Calculated properties

## orthorhombic PtCo3Ru2V2 in Fmmm
r²SCAN results
mean nearest-neighbour (NN) distance of cobalt for a coordination number of 12: 2.588 Å

## orthorhombic Co5AlTa2 in C222
r²SCAN results
mean nearest-neighbour (NN) distance of cobalt for a coordination number of 12: 2.619 Å